Simulation summary

Formula	Symmetry	Case	Theory	Remark	Result
tetragonal Nb$_2$Ir$_2$In	P4/mbm	-	PBEsol	-	bulk modulus B$_0$ 217 GPa
PtS2	R-3m	sheet, 3 layers	rev-vdW-DF2	doubtful	m$_e$* 0.36 m0
rhombohedral Ir$_2$Cu$_3$(10$\bar{1}$1) surface	R$\bar{3}$m	slab thickness = 4.6 Å	HISS	-	calculated band gap 0.0 eV
tetragonal KLaTi$_2$O$_6$	P4/mmm	substitutional antimony on the titanium site, sublattice concentration 1/8	r²SCAN	doubtful: the moment doesn't fit the electron count, so bands are partly filled on this k-mesh	M$_{tot}$ per cell 0.521 μB; largest on-site spin moment 0.118 μB
rhombohedral Nb$_2$Cr$_3$Co	R$\bar{3}$m	substitutional nickel on the cobalt site, sublattice concentration 1/4	r2SCAN+rVV10	-	density of states N(E) averaged over approximately E$_F$ ± 0.4 eV 1.253 states/eV per atom
tetragonal TaNi$_3$(100) surface	-	slab thickness = 5.4 Å	vdW-DF2	-	work function φ 4.8 eV
BaSrMn2F12	R-3m	-	HSE06	doubtful	m$_e$* 2.19 m0
Ba2LaRh	P4/nmm	-	PET-OMat-S (machine-learned potential)	without LO-TO splitting	ω$_{max}$(Γ) 113 1/cm
ZrSe$_2$Cl$_2$	-	substitutional fluorine on the chlorine site in a sheet, 25% F doping	LDA	doubtful	electron affinity 4.6 eV
TiGeTe4	Cmc21	sheet, 2 layers	SevenNet-0+D3(BJ) (machine-learned potential)	-	energy of cleavage 0.5 J m-2
Fr2AgAuCl6	I4/mmm	-	PBEsol	-	bulk modulus B$_0$ 17 GPa
orthorhombic Rb$_2$Mn$_3$Se$_4$	Ibam	neutral manganese vacancy (site 2 of 2), calculated in a cell of 36 atoms	r²SCAN	not the ground state	mean outward displacement of first-shell atoms from the defect site 0.200 Å; displacement d$_{max}$ of the most displaced host atom 0.311 Å
orthorhombic Pd$_8$InSn$_2$(001) surface	Immm	slab thickness = 12.1 Å	r²SCAN	-	work function φ 4.7 eV
tetragonal Cs$_2$I$_3$BrF$_2$	I4mm	-	PBEsol+D3(BJ)	-	hole conductivity effective mass (directional harmonic mean) 1.589 m0
TaPd$_6$Cu$_5$	-	slab cut parallel to the (010) plane, ~12 Å slab cut parallel to {110} of the tetragonal parent structure, with Ni occupying the outermost Cu sites	HISS	-	magnetic moment 0.1 Bohr magnetons per atom
monoclinic Zr$_3$Si$_2$Ge	C2/c	-	PET-OMAD-S (machine-learned potential)	-	polycrystalline shear modulus in the Voigt-Reuss-Hill approximation 81.55 GPa; VRH-averaged elastic modulus E 202.5 GPa; highest Gamma-point phonon wavenumber of the calculated cell 381.9 1/cm; mixing energy relative to ZrSi and ZrGe in the Cmcm structure 6.717 meV atom⁻¹; Hill-averaged Poisson ratio 0.241; polycrystalline P-wave velocity 6.154 km/s
GdZnAsO	P4/nmm	(100) surface, 7.9 Å film	HSE06	-	magnetic moment 1.8 Bohr magnetons per atom
trigonal In$_2$Al$_4$P$_5$As	P3m1	neutral phosphorus vacancy (site 5 of 5), calculated in a cell of 48 atoms	HSE06	doubtful	calculated widest gap in the density of states around E$_F$ 0.639 eV; M$_{tot}$ per cell 0.500 μB; largest on-site spin moment 0.065 μB
Hf4Nb3WC6	P1	-	r²SCAN	-	density of states N(E) averaged over approximately E$_F$ ± 0.4 eV 0.326 states/eV per atom; mixing energy relative to Hf$_2$W$_2$C$_3$ and Hf$_2$Nb$_2$C$_3$ in the C2/m structure -2.289 meV atom⁻¹
tetragonal Zr$_3$Ti$_2$Ag(110) surface	P4/mmm	slab thickness = 8.7 Å	HSE06	doubtful: it includes the strain energy of another functional's geometry	γ$_{surf}$ 1.6 J m-2
tetragonal ZrAl$_2$Si	I4/mmm	substitutional cadmium on the aluminum site, sublattice concentration 1/18	r²SCAN	-	density of states N(E) averaged over approximately E$_F$ ± 0.4 eV 0.335 states/eV per atom
tetragonal YPd$_4$P$_2$	P4$_2$/mnm	neutral palladium vacancy, calculated in a cell of 28 atoms	r²SCAN	-	mean outward displacement of first-shell atoms from the defect site -0.066 Å; displacement d$_{max}$ of the most displaced host atom 0.265 Å
WTi2Si2C5	R3m	N substituting for C (site 3 of 5), 1 in 20	HSE12s	doubtful: the cells may differ in a second way, such as a distortion that only some of them made, so their differences needn't come from the stated change	density of states N(E) averaged over approximately E$_F$ ± 0.4 eV 0.206 states/eV per atom
tetragonal La$_5$In$_2$As	I4/mcm	neutral arsenic-on-indium antisite, relative to the pure elements, supercell of 32 atoms	HSE06	doubtful: it includes the strain energy of another functional's geometry	energy of formation -1.6 eV
orthorhombic Ni$_6$AuIn$_3$Sn$_2$	Pmm2	substitutional silicon on the tin site (site 1 of 2), sublattice concentration 1/4	PBEsol	-	density of states N(E) averaged over approximately E$_F$ ± 0.4 eV 0.621 states/eV per atom
Ta4Nb2C5	C2/m	Cl substituting for C (site 3 of 3), 20% Cl	r²SCAN	-	density of states N(E) averaged over approximately E$_F$ ± 0.4 eV 0.418 states/eV per atom
tetragonal BaO$_2$(100) surface	-	slab thickness = 9.4 Å	HSE06	-	mean NN distance 1.865 Å; film thickness measured between the outermost atomic centers 7.456 Å; shortest interatomic contact 1.464 Å
trigonal Hf$_{10}$Ga$_6$N(10$\bar{1}$1) surface	P$\bar{3}$1m	slab thickness = 8.7 Å	HSE06	-	density of states N(E) averaged over approximately E$_F$ ± 0.2 eV 0.559 states/eV per atom
tetragonal CoPtNi$_2$	P4/mmm	neutral nickel vacancy, relative to the pure elements, supercell of 32 atoms	r2SCAN+rVV10	doubtful: it includes the strain energy of another functional's geometry	energy of formation 1.6 eV
orthorhombic SiSn	Pmna	-	HSE06	-	calculated band gap 0.0 eV
monoclinic Hf$_5$Te$_8$	C2/m	-	r²SCAN	-	unit-cell parameter a 13.31 Å; b-axis lattice constant 8.093 Å; cell length c 9.604 Å
Cs2GeBrCl4I	I4mm	-	AM05	doubtful: it includes the strain energy of another functional's geometry	ΔH$_f$ -1.5 eV atom⁻¹